Computed values

At the DFT (PBEsol) level, L12 NbRu3 in Pm-3m, no. 221 (+1.2% uniaxial strain along [110]) shows an average volume per atom of 14.3 A^3/atom.
At the DFT (r2SCAN) level, Zr2Nb2Si3 in C2/m, no. 12 shows an average volume per atom of 18.0 A^3/atom.
At the r2SCAN-L level, Cd3In in Pm-3m, no. 221 (+2.4% biaxial strain in the (001) plane) shows an average volume per atom of 23.8 A^3/atom.
At the DFT (PBEsol) level, Ca6HfS8 in Fm-3m (+1.5% uniaxial strain along [111]) shows an average volume per atom of 23.5 A^3/atom.